## cubic zirconium(IV) carbide in Fm-3m, Cu(Zr)
RPBE on r²SCAN geometries results
remark: not checked against measurements
E_sol(Cu), μ_Cu = E_bulk(Cu), μ_Zr = E_bulk(Zr): 6.78 eV

## non-crystalline Ga2O3, 72 Ga atoms, quenched structure 2, no defects
HSE06 on r²SCAN geometries results
remark: such values missed their lab check; a learned potential made the glass
average magnitude of the ⁷¹Ga quadrupole coupling constant C_Q over all Ga atoms: 16.7 MHz
magnitude of the ⁷¹Ga quadrupole coupling constant C_Q averaged over the 32 atoms with 4 O nearest neighbors: 18.7 MHz
magnitude of the ⁷¹Ga quadrupole coupling constant C_Q averaged over the 35 atoms with 5 O nearest neighbors: 15.1 MHz
magnitude of the ⁷¹Ga quadrupole coupling constant C_Q averaged over the 5 atoms with 6 O nearest neighbors: 14.3 MHz

## H2O + Ge(OH)3(OGeF2(OH)) → GeF2(OH)2 + Ge(OH)4 (in water), undissociated species, c = 1 mol/L, pure H2O as implicit solvent only
ωB97M-V/C-PCM//B3LYP-D4 results
remark: checked against only a few measurements
change in Gibbs energy on reaction at 25 °C: -3.8 kJ mol⁻¹

## O-for-B substitution in a suspended h-BN monolayer
r²SCAN+rVV10 with spin–orbit coupling results
remark: the same atoms are lower as another defect; the conduction band edge is a weakly bound state; such values missed their lab check
donor ionization energy (+/0): 5.45 eV
E_CBM - E(0/-): 2.15 eV

## an isolated pair of neutral H and W atoms, lowest electronic state found, relative to the separate atoms
scalar-relativistic CCSD(T) results
remark: not checked against measurements; lacks spin-orbit coupling, which matters here
interatomic potential energy U(r) at r = 1.1 Å: 3.585 eV
interatomic potential energy U(r) at r = 1.2 Å: 0.862 eV
interatomic potential energy U(r) at r = 1.3 Å: -0.877 eV
interatomic potential energy U(r) at r = 1.4 Å: -1.949 eV

## dissociation of adsorbed CH3NHCH2 into adsorbed CH3NHCH and H on W(110)
harmonic transition-state theory on optB88-vdW//rev-vdW-DF2 results
remark: the same calculation in rev-vdW-DF2 missed its lab check on barriers
log10 k_fwd (s⁻¹) at 200 °C: 8.3
log10 k_fwd (s⁻¹) at 300 °C: 9.2
log10 k_fwd (s⁻¹) at 400 °C: 9.8
log10 of the reverse rate coefficient in s⁻¹ per surface site at 300 °C, for unit coverages of the reacting species: 4.9

## the reaction AlHF2* → AlF2* + H* on Al-terminated RuAl(100)
optB88-vdW//rev-vdW-DF2 results
remark: the same calculation in rev-vdW-DF2 missed its lab check
forward barrier E_a,fwd, referenced to the adsorbed reactant: 1.14 eV
apparent activation energy relative to the gas-phase reactant: -1.34 eV

## silicon (100) surface (2×1) whose dimers each carry one hydrogen atom and one OH group, with all the groups on the same side of the row, C atom (in a molecule with no bond to the surface; bonded to 2 O and C) of intact adsorbed acetic acid, areal coverage of 0.85 per square nanometer
r²SCAN ΔSCF on r²SCAN+rVV10 geometries results
remark: not checked against measurements; at best metastable, as a reacted form is lower
ΔBE_initial-state(C 1s) vs. C bonded to 2 O and C in AcOH(g): 0.24 eV

## additional ruthenium atom in an amorphous Si-rich SiN:H matrix with 13 atomic percent hydrogen, charge state +2, E_F at midgap, averaged over the lowest-energy site of each cell
r²SCAN+rVV10 on r²SCAN geometries results
remark: not checked against measurements; the glass is a bond-switching model
formation energy with μ_Ru = E(bulk Ru): 2.75 eV
dissolution energy with respect to a free Ru atom: -3.92 eV

## amorphous indium gallium zinc oxide with an atomic ratio of In:Ga:Zn = 1:1:2, O atom (bonded to 1 Ga and 3 Zn; 3.40 Å from the defect) at an O vacancy (charge 0; the missing O was bonded to 2 In and 2 Zn; nearest metals Zn at 1.7 Å, In at 2.2 Å, In at 2.6 Å, Zn at 3.0 Å and Ga at 3.1 Å)
LAK on r²SCAN geometries results
remark: such values missed their lab check; a learned potential made the glass
oxygen-17 quadrupolar coupling C_Q: 3.45 MHz

## Al-substituted rutile TiO2 (8-f.u. supercell, 2 Al_Ti, 1 oxygen vacancy), Cm configuration, lowest in energy of those found, (110) film with in-plane lattice 50% of the way from unstrained to MoO2-matched, axes in the ideal rutile setting, b ≥ a
LDA results
remark: the same calculation in r2SCAN+rVV10 missed its lab check; the cell is polar, so this may be a frozen ferroelectric's response; r2SCAN+rVV10 missed a lab check of how strain shifts anatase's soft mode; undoped rutile TiO2 comes out much too soft
soft-mode frequency along the a axis: 104 1/cm
soft-mode frequency (E ∥ b): 104 1/cm
soft-mode frequency ω_s in the c direction: 104 1/cm
soft-mode dielectric strength normalised to the sum over all polar phonons (E ∥ a): 0.23
soft-mode dielectric strength normalised to the sum over all polar phonons (E ∥ b): 0.23
c-axis soft-mode contribution normalized to the c-axis ionic dielectric constant: 0.13

## amorphous In-Zn oxide (In:Zn = 1:5), H atom (neighbours Zn at 1.66 Å (which has 3 O), Zn at 1.73 Å (3 O); nearest O at 2.65 and 2.75 Å) at an O vacancy holding one H (charge -1; as H on metal; the missing O was bonded to 1 In and 3 Zn; nearest metals Zn at 1.8 Å, Zn at 2.2 Å, In at 2.3 Å, Zn at 2.5 Å and Zn at 3.1 Å)
HSE06 on r²SCAN geometries results
remark: such values missed their lab check, which had only other elements; a learned potential made the glass; it may ionize in a larger cell; metals trap two of the electrons, and in HSE06 such forms are almost never as stable as charge +1
quadrupolar coupling C_Q(²H): 0.071 MHz
quadrupole asymmetry parameter η: 0.20

## reaction Co(Me-amd)2(g) + AlI3(g) → CoAl(s) + 2 CH3CN(g) + 2 HCN(g) + H2(g) + 3/2 I2(g) + 2 CH4(g), Me-amd: N,N'-dimethylacetamidinate
ωB97M(2) with measured sublimation enthalpies and rev-vdW-DF2's formation energy of the solid results
remark: the same calculation in ωB97M-V missed its lab check
reaction enthalpy at 298 K: 3.33 eV

## TiF4 adsorbed on α-cristobalite SiO2(101) with 4.9 single silanols per nm², coverage 0.61 per nm², intact
HSE06-D3//r²SCAN+rVV10 results
remark: the same calculation in r2SCAN+rVV10 missed its lab check
E_ad (negative values indicate attraction to the surface): -0.99 eV

## SiI2CH3(ads) → CH3(ads) + SiI2(ads) on C49-TiSi2(021) (Si termination, a < c < b)
optB88-vdW//rev-vdW-DF2 results
remark: not checked against measurements; an adsorbate has partly split
ΔE of reaction with adsorbates at infinite separation: -0.23 eV

## non-crystalline InGaZnO4, O atom (bonded to 1 In, 1 Ga and 2 Zn; 3.89 Å from the defect) at an O vacancy (charge +2; the missing O was bonded to 2 Ga and 1 Zn; nearest metals Ga at 2.1 Å, Zn at 2.2 Å, Ga at 2.6 Å, Zn at 3.0 Å and In at 3.2 Å)
r2SCAN results
remark: not checked against measurements; a learned potential made the glass; without the cell's charged background, about 0.2 eV higher per unit of positive charge; with the core hole its sign may differ
ΔE_B(O 1s, initial state) with respect to the pristine-film O average: 0.10 eV
defect-induced initial-state shift in the O 1s binding energy of the same atom: 0.26 eV

## polar Pca2₁ ZrO2 with cation-site fractions of 6.25% La and 6.25% Ta, zero pressure, single Zr28La2Ta2O64 SQS realization, uniform (no nucleation or domain walls) switching via Pbcm with through-plane O displacement past the cations
HSE06 on r²SCAN+rVV10 geometries results
remark: not checked against measurements
ferroelectric switching barrier: 150.3 meV per formula unit

## amorphous gallium zinc oxide with an atomic Ga:Zn ratio of 1:5, Zn atom (bonded to 4 O; 3.64 Å from the defect) at an O vacancy holding two H (charge 0; as two H on metals; the missing O was bonded to 2 Ga and 1 Zn; nearest metals Ga at 1.7 Å, Zn at 1.9 Å, Ga at 2.9 Å, Zn at 3.4 Å and Zn at 3.6 Å)
r2SCAN results
remark: not checked against measurements; a learned potential made the glass; includes a lasting rearrangement of the glass; with the core hole its sign may differ
ΔE_B(Zn 1s, initial state) with respect to the pristine-film Zn average: 0.19 eV
defect-induced initial-state shift in the Zn 1s binding energy of the same atom: 0.04 eV

## bare TiN(100), reaction RuO4 → RuO3* + O* at a full inhibitor layer of N,N-dimethylaniline (bound by PhNMe2 → C8H10N* + ½ H2; 2.2 per nm²), 1.78 nm² cell
rev-vdW-DF2//r²SCAN+rVV10 results
remark: not checked against measurements; an unconfirmed saddle; its electronic state is in doubt
transition-state energy relative to the separated reactants: -4.30 eV
TS energy on the inhibited surface relative to that on the uninhibited surface, each at its best site: 1.32 eV

## SiHI(ads) → SiH(ads) + I(ads) on Si-terminated PtSi(011) (axes b < a < c)
harmonic transition-state theory on r²SCAN+rVV10//rev-vdW-DF2 results
remark: the same calculation in rev-vdW-DF2 missed its lab check on barriers
log10 k_fwd (s⁻¹) at 200 °C: 11.9
log10 k_fwd (s⁻¹) at 300 °C: 12.0
log10 k_fwd (s⁻¹) at 400 °C: 12.1
log10 of the reverse rate coefficient in s⁻¹ per surface site at 300 °C, for unit coverages of the reacting species: 7.3

## a-WO3 surface (4.1 OH nm⁻²) representing the native oxide of tungsten, tetraisopropoxohafnium adsorbed, cell footprint 1.46 nm²
transition-state theory on ωB97M-V//r²SCAN+rVV10 results
remark: not checked against measurements; one patch of a glass that a learned potential made
Arrhenius activation energy of molecular desorption at 250 °C: 2.31 eV
log10 of the rate constant for non-dissociative desorption in s⁻¹ at 150 °C: -4.5
log10 of the rate constant for non-dissociative desorption in s⁻¹ at 250 °C: 0.8
log10 of the rate constant for non-dissociative desorption in s⁻¹ at 350 °C: 4.4
log10 of the rate constant for non-dissociative desorption in s⁻¹ at 450 °C: 6.9

## amorphous MoO3 with 4.1 OH per nm² (a model of molybdenum's native oxide), carrying the product of O-H* + MoO2Cl2 → O-MoO2Cl* + HCl, reaction MoO2Cl* + H2 → MoHO2* + HCl, 1.46 nm² cell
r²SCAN+rVV10 results
remark: not checked against measurements; one patch of a glass that a learned potential made; the precursor's own reaction is doubtful
energy of the adsorbed products relative to the separated reactants: 0.92 eV
E(separated products) − E(separated reactants): 1.28 eV
ΔE, separated reactants → separated products, annealed surface: 1.09 eV
energy required to desorb the gaseous product: 0.36 eV

## β-Si3N4 in P63/m, interstitial As, charge +2, 1 unpaired electron, no free-carrier scattering, 1e20 defects/cm³, averaged over directions
r²SCAN + T-matrix and Boltzmann transport results
remark: this method missed its lab check on dopants that give free carriers; the defect's scattering is probably a little low; leaves out scattering by the defect's spin or reorientation; this method makes the pure crystal's conductivity far too high; rough, as an atom is too loosely held to be harmonic
lattice thermal conductivity κ_L at room temperature with the defect modeled as a massless force-constant perturbation: 125 W/mK

## an O vacancy with added F near the interface of amorphous HfO2 on amorphous In3GaZn2O8, 2.0 Å into the amorphous HfO2 from interface 1
HSE06 results
remark: one site in one model; a lower structure may be missing; not checked against measurements
energy of reaction for passivation, atoms referenced to F2 molecules, Fermi energy at midgap of a-In3GaZn2O8 (negative = exothermic): -2.53 eV
ΔE_pass for HF → passivated defect + 1/2 H2, E_F at midgap of a-In3GaZn2O8 (negative = exothermic): 0.37 eV